{"compound": "gas-phase dissociation HfCp(OH)3 → HfCp(OH)2 + OH", "method": "B2GP-PLYP-D3(BJ)//ωB97X-D3(BJ)", "remark": "not checked against measurements", "BDE at 0 K [eV]": 5.38}
{"compound": "fcc Cu(111) roughened by 0.75 monolayer of its own atoms on random lattice sites", "system": "mean of 2 samples, 89 Å² surface cell", "method": "PBEsol + Boltzmann transport", "remark": "the same calculation in r2SCAN missed its lab check", "drift-momentum loss fraction 1 − p on electron scattering (specular = 0)": 0.494, "thickness-normalized surface resistivity contribution, Δρ·t per surface, thick film [μΩ cm nm]": 5.70}
{"compound": "AlH(CH3)2Cl_ads → AlH(CH3)2_ads + Cl_ads on aluminum-terminated Al3Ta(110)", "method": "optB88-vdW//rev-vdW-DF2", "remark": "the same calculation in rev-vdW-DF2 missed its lab check", "activation barrier relative to the adsorbed reactant [eV]": 0.57}
{"compound": "dissociation of adsorbed COOH into adsorbed COH and O on Pt(111)", "method": "rev-vdW-DF2", "remark": "this method missed its lab check", "activation barrier relative to the adsorbed reactant [eV]": 2.22}
{"compound": "Ru(PF3)3 adsorbed on Al-terminated RuAl(100)", "method": "r2SCAN+rVV10//rev-vdW-DF2", "remark": "the same calculation in rev-vdW-DF2 missed its lab check; some starts fell apart, so it may be short-lived", "reaction energy to form it from solid ruthenium and gaseous HF, PH3 and H2 [eV]": -9.27}
{"compound": "clean (110) surface of molybdenum", "system": "Cl atom (bonded to Si, and to Mo of the surface) of intact adsorbed SiMe3Cl, coverage 0.89 × 10¹⁴ cm⁻²", "method": "r2SCAN ΔSCF on r2SCAN+rVV10 geometries", "remark": "not checked against measurements; at best metastable, as a reacted form is lower", "core-level Cl 2p3/2 binding-energy shift (relative to Cl bonded to Si in gaseous SiMe3Cl, after adding the adsorbate-free surface's work function) [eV]": -0.59, "initial-state part of the Cl 2p3/2 shift (relative to Cl bonded to Si in gaseous SiMe3Cl, after adding the adsorbate-free surface's work function) [eV]": 1.96, "final-state (screening) part of the Cl 2p3/2 shift (relative to Cl bonded to Si in gaseous SiMe3Cl, after adding the adsorbate-free surface's work function) [eV]": -2.55}
{"compound": "methylated amorphous SiO2 (a model of SiOCH), with 2.8 Si-CH3 and 1.4 OH per nm²", "system": "reaction PhPO3H2 → C6H6O3P* + H* (by O-H scission, opening one of the surface's Si-O bonds; PhPO3H2 = phenylphosphonic acid), 1.45 nm² cell, gas at 10 Pa", "method": "transition-state theory on HSE06-D3(BJ)//r2SCAN+rVV10", "remark": "r2SCAN+rVV10 missed its lab check on sticking probabilities; a lower path may exist; one patch of a glass that a learned potential made; the slab may have a lower form; with estimated vibrations", "base-10 logarithm of the unimolecular rate constant from the adsorbed state in s⁻¹ at 250 °C": -4.8}
{"compound": "wurtzite ZnO", "space_group": "P63mc", "system": "vacancy of Zn, charge +1, spin 3/2, about C3v symmetry, nucleus: Zn with 4 O at 1.91 to 2.00 Å, 3.29 Å from the atom with the most spin, mean of 3 alike", "method": "PBEsol on HSE06 geometries", "quadrupole coupling constant of ⁶⁷Zn [MHz]": -10.3, "Voronoi spin population of the atom [electrons]": 0.014}
{"compound": "amorphous Si3N4 with 4.3 NH2 and 4.3 NH per nm²", "system": "reaction [C2H3O2]* + Hf(OtBu)4 → OtBu* + [C2H3O2]Hf(OtBu)3 (Hf(OtBu)4 = tetrakis(tert-butoxo)hafnium) at a full inhibitor layer of acetic acid (bound by AcOH + NH2* → C2H3O2* + NH3; 4.3 per nm²), less one molecule per cell,, 1.16 nm² cell, gas at 10 Pa", "method": "transition-state theory on HSE06-D3(BJ)//r2SCAN+rVV10", "remark": "not checked against measurements; an unconfirmed saddle; crowded by its periodic images; its edge-sharing tetrahedra may be unusually reactive; one patch of a glass that a learned potential made; the slab has a lower form; with estimated vibrations", "base-10 logarithm of the unimolecular rate constant from the adsorbed state in s⁻¹ at 250 °C": -20.4}
{"compound": "an O vacancy holding one H in amorphous In-Ga-Zn oxide (In:Ga:Zn = 1:4:1)", "system": "mean over 6 sites with 1 In + 2 Ga around the site, Fermi level at the conduction band minimum, against ½O2 and ½H2", "method": "HSE06", "remark": "a learned potential made the glass; not checked against measurements", "energy of formation for charge state +1 [eV]": 3.58}
{"compound": "nonpolar orthorhombic Pbcn polymorph of Hf0.5Zr0.5O2 at cation fractions of 12.5% Sc and 12.5% Nb", "system": "unstressed, disorder represented by a single Hf12Zr12Sc4Nb4O64 quasirandom cell", "method": "r2SCAN+rVV10", "effective CN of Sc": 5.8, "average length of bonds to Sc [Å]": 2.106, "effective CN of Hf": 5.8, "average length of bonds to Hf [Å]": 2.077, "effective CN of Zr": 5.8, "average length of bonds to Zr [Å]": 2.091}
{"compound": "fluorinated monoclinic HfO2(-111), with 18.3 F per nm²", "system": "ligand transfer F* + TiCl4 → Cl* + TiFCl3, which hands Cl to a top Hf atom (originally bonded to 5 F and 3 O; already with 1 Cl in place of as many F), 1.31 nm² cell", "method": "r2SCAN+rVV10", "remark": "the saddle may be that of another motion; the starting surface has a lower form; the surface is metastable, as it has a lower form", "zero-point correction to the activation barrier from the adsorbed state [eV]": -0.01, "ZPE correction to ETS (referenced to separated reactants) [eV]": 0.02}
{"compound": "a-SiCN:H with 39 at.% H (modeled as Si36N22C28H54)", "system": "reaction Si-CH3 + HBr → Si-Br + CH4 of one molecule with one Si-CH3 bond, molecule alongside but not yet reacted, at one 1.87 Å bond between the attacked Si (bonded to 1 N, 3 C) and the leaving C (bonded to 3 H, 1 Si, at 111°, 111° and 112° to the bond), selected for its low transition state", "method": "r2SCAN+rVV10", "remark": "the glass is a bond-switching model", "internuclear distance r between the attacked silicon and the leaving carbon [Å]": 1.88, "distance of the molecule's bromine atom from the attacked silicon atom [Å]": 4.31, "Br(molecule)–H(transferred) distance [Å]": 1.43, "internuclear distance r from the migrating H to the leaving-group C [Å]": 2.64}
{"compound": "gas-phase DI channel e⁻ + GeF3Br → 2e⁻ + GeF3⁺ + Br", "method": "B2GP-PLYP-D3(BJ)//ωB97X-D3(BJ)", "remark": "not checked against measurements", "thermochemical threshold at 0 K [eV]": 13.48}
{"compound": "single Na atom on freestanding pristine monolayer 1T-HfS2", "method": "RPBE on r2SCAN+rVV10 geometries", "remark": "the same calculation in r2SCAN+rVV10 missed its lab check; may not be converged", "penetration transition-state energy vs. free atom [eV]": 2.76}
{"compound": "ZrO2(-111) (monoclinic, clean surface)", "system": "C atom (in C3H10NSi; bonded to 3 H and Si; one of 3 alike) of reacted SiMe3(NHSiMe3) (split into C3H9Si (on O) and C3H10NSi (on Zr)), coverage 0.75 × 10¹⁴ cm⁻²", "method": "HSE06 ΔSCF on r2SCAN+rVV10 geometries", "remark": "not checked against measurements; other products may be lower", "core-level C 1s binding-energy shift (relative to C bonded to 3 H and Si in gaseous SiMe3(NHSiMe3)) [eV]": -0.37}
{"compound": "amorphous Ga-Zn oxide (Ga:Zn = 2:1)", "system": "Ga atom (neighbours O at 1.83, 1.85 and 1.89 Å; H at 1.57 Å; nearest metal Ga at 3.00 Å; 1.57 Å from the defect) at an O vacancy holding one H (charge +1; as H on metal; the missing O was bonded to 2 Ga and 2 Zn; nearest metals Ga at 1.8 Å, Zn at 2.1 Å, Ga at 2.4 Å, Zn at 2.6 Å and Ga at 3.4 Å)", "method": "r2SCAN", "remark": "such values missed their lab check; a learned potential made the glass; the sign means little, as η is near 1", "nuclear quadrupole coupling constant C_Q of ⁷¹Ga [MHz]": -21.1, "asymmetry parameter of the nuclear quadrupole interaction": 0.97}
{"compound": "gas-phase dissociative ionization e⁻ + GeCl3(NMe2) → GeCl3 + NMe2⁺ + 2 e⁻", "method": "r2SCAN-D4//ωB97X-D3(BJ)", "remark": "not checked against measurements; a ground state's spin is unsure; the ion is taken intact, though it has a lower isomer", "thermochemical threshold at 0 K [eV]": 11.36}
{"compound": "monoclinic P21/c ZrO2 with 6.25% cation-site Ca doping and 3.12% of O sites vacant for charge compensation", "system": "unstressed, disorder represented by a single Zr30Ca2O62 quasirandom cell", "method": "r2SCAN+rVV10", "Bader charge of Ca (average) [e]": 1.57, "Bader charge of Zr (average) [e]": 2.68, "Bader charge of O (average) [e]": -1.34}
{"compound": "bare tungsten(110)", "system": "HfCl4 adsorbed on a full inhibitor layer of dichlorodimethylsilane (bound by SiMe2Cl2 → SiC2H6* + 2 Cl*; 2.0 per nm²), supercell area 1.48 nm², p_gas = 10 Pa", "method": "transition-state theory on rev-vdW-DF2//r2SCAN+rVV10", "remark": "not checked against measurements; the inhibitors move aside, over an unknown barrier; with estimated vibrations", "log10 of the equilibrium fractional coverage by the intact molecule at 250 °C, ignoring reactions": -5.7}
{"compound": "single Y atom on freestanding pristine monolayer 1T-PtSe2", "method": "rev-vdW-DF2 on r2SCAN+rVV10 geometries", "remark": "the same calculation in r2SCAN+rVV10 missed its lab check; may not be converged", "penetration transition-state energy vs. free atom [eV]": -3.73}
{"compound": "gaseous RuCl2Br2", "system": "name: dibromodichlororuthenium", "method": "B2GP-PLYP-D3(BJ)//ωB97X-D3(BJ)", "remark": "not checked against measurements", "vertical IP [eV]": 8.95, "ionization energy (adiabatic) [eV]": 8.95, "EA_adiab [eV]": 3.71, "vertical detachment energy of the anion [eV]": 4.53}
{"compound": "amorphous In-Ga-Zn oxide (In:Ga:Zn = 10:1:1)", "system": "H atom (neighbours In at 1.86 Å (which has 5 O), In at 2.24 Å (5 O); nearest O at 2.53 and 2.82 Å) at interstitial H (charge -1; as H on metal; nearest metals In at 1.9 Å, In at 2.2 Å, In at 2.5 Å, In at 3.4 Å and In at 3.6 Å)", "method": "LAK on r2SCAN geometries", "remark": "such values missed their lab check, which had only other elements; a learned potential made the glass; usually not the lowest form at this charge; includes a lasting rearrangement of the glass", "²H quadrupole coupling C_Q (eQV_zz/h) [MHz]": 0.048, "asymmetry parameter of the nuclear quadrupole interaction": 0.21}
{"compound": "free-standing 2H-WS2 monolayer with Zn at the W site", "method": "rev-vdW-DF2", "remark": "such values missed their lab check", "(1+/0) donor level above the valence band [eV]": 0.07, "(1+/0) donor level below the conduction band [eV]": 1.79, "(+1/0) charge transition level relative to the vacuum level [eV]": -5.86, "(0/1-) acceptor level above the valence band [eV]": 1.09, "(0/1-) acceptor level below the conduction band [eV]": 0.77, "(0/-1) charge transition level relative to the vacuum level [eV]": -4.84}
{"compound": "half-Heusler BiMgNi", "space_group": "F-43m", "system": "r2SCAN-relaxed structure", "method": "r2SCAN + SOC", "Sharvin conductance per unit area through the (001) plane [×10¹⁵ S/m²]": 0.561, "Sharvin conductance per unit area through the (110) plane [×10¹⁵ S/m²]": 0.582, "Sharvin conductance per unit area through the (111) plane [×10¹⁵ S/m²]": 0.617}
{"compound": "P42/nmc tetragonal ZrO2, Sr on 3.12% of cation sites, compensating O vacancies on 1.56% of O sites", "system": "in-plane cell vectors of the polar phase's (001) plane scaled by -3% biaxial strain, own orientation of lowest energy, one special quasi-random Zr31SrO63 cell", "method": "r2SCAN+rVV10", "remark": "this method missed its lab check", "⟨ε^S⟩, static relative permittivity": 39.8, "total (electronic + ionic) out-of-plane dielectric constant at fixed strain, with the fourfold axis normal to the film": 20.1, "lowest principal static κ at fixed strain": 20.0, "intermediate principal static κ at fixed strain": 44.4, "greatest principal value of the static relative permittivity tensor at zero strain change": 54.9}
{"compound": "CHF2CHCF3 + F channel of gas-phase CF3CHFCHF2 dissociation", "system": "parent molecule: 1,1,1,2,3,3-hexafluoropropane", "method": "r2SCAN-D4//ωB97X-D3(BJ)", "remark": "not checked against measurements", "BDE at 0 K [eV]": 4.50}
{"compound": "amorphous SiOC (9 at.% C, no H, modeled as Si42C10O64)", "system": "reaction Si-O + H2O → Si-OH + H-O of one molecule with one Si-O bond, local geometry of one site picked for low-energy transition and final states: 1.68 Å bond from the attacked Si (3 O and 1 C ligands) to the leaving O (bound to 2 Si, 125° apart)", "method": "r2SCAN+rVV10", "remark": "the glass is a bond-switching model", "calculated supercell bandgap at the Γ point prior to insertion of the molecule [eV]": 5.45, "calculated Γ–Γ gap of the periodic cell at the reactant-complex geometry [eV]": 5.40, "calculated transition-state band gap at Γ [eV]": 5.59, "calculated band gap Eg of the simulation cell (Γ point, product) [eV]": 5.67}
{"compound": "the aqueous cleavage of the Si-O bond of Si(OH)2-O in the ring Si(OH)2O(Si(OH)2O) (a cluster model of strained SiO2) by HF", "system": "3 further explicit waters, etchant at 1 mol/L, associative path", "method": "ωB97M-V/SMD//B3LYP-D4", "remark": "this method missed its lab check", "Eel(reactant complex) − Eel(separated reactants) [kJ mol⁻¹]": -46.8, "ΔE_elec of TS1 (Si–F formation, H transfer) vs. separated reactants [kJ mol⁻¹]": -35.6, "electronic energy of the intermediate (IM, adduct) relative to the separated-reactant asymptote [kJ mol⁻¹]": -89.6, "electronic energy ΔEel of the second TS (H transfer with rupture of the Si–O bond) referenced to the infinitely separated reactants [kJ mol⁻¹]": -85.5, "electronic energy ΔE of the product complex referenced to the free reactants [kJ mol⁻¹]": -160.3}
{"compound": "cubic Y2O3", "space_group": "Ia-3", "system": "vacancy of O next to interstitial H, charge -1", "method": "r2SCAN", "remark": "leaves out electrons in basins with no nucleus", "Bader charge of one O atom 4.5 Å from the defect center [e]": -1.48, "Bader charge of one O atom 5.1 Å from the defect center [e]": -1.47, "Bader charge of one Y atom 5.4 Å from the defect center [e]": 2.20, "Bader charge of one Y atom 5.5 Å from the defect center [e]": 2.21}
{"compound": "amorphous InGaZnO4 with a low mass density of 5.53 g cm⁻³", "system": "In atom (bonded to 5 O; 3.79 Å from the defect) at an O vacancy holding one H (charge -1; as H on metal; the missing O was bonded to 1 Ga and 2 Zn; nearest metals Zn at 1.8 Å, Zn at 2.5 Å, Ga at 2.7 Å, Zn at 3.4 Å and Ga at 3.8 Å)", "method": "r2SCAN", "remark": "not checked against measurements; a learned potential made the glass; metals trap two of the electrons, and in HSE06 such forms are almost never as stable as charge +1; without the cell's charged background, about 0.2 eV higher per unit of positive charge; with the core hole its sign may differ", "ΔEB(In 1s, initial state) with respect to the pristine-film In average [eV]": -0.15, "ΔEB(In 1s, initial state) with respect to the same site in the defect-free cell [eV]": -0.06}
{"compound": "bare Si(100) in the p(2×2) buckled-dimer reconstruction", "system": "N atom (bonded to H and 2 Si, and to Si of the surface) of intact adsorbed SiMe3(NHSiMe3), coverage 0.85 × 10¹⁴ cm⁻²", "method": "PBEsol ΔSCF on r2SCAN+rVV10 geometries", "remark": "its lab check passed, but had no case like this; at best metastable, as a reacted form is lower", "N 1s XPS peak position on a binding-energy scale zeroed at the adsorbate-free surface's vacuum level and calibrated with one measured line [eV]": 404.47}